Fe$_{7}$Pd (Pmmm) was studied in v2-sregTM, where its density of states within about 0.2 eV of the Fermi level equals 0.715 states/eV per atom, its spin polarisation near the Fermi level equals -37.78 % and its largest spin moment on one atom equals 2.860 μB.
Within TPSS, PtSi$_{2}$ (Pnnm) (constrained to the PtGe$_{2}$ lattice) is found to have a density of states within about 0.2 eV of the Fermi level of 0.377 states/eV per atom.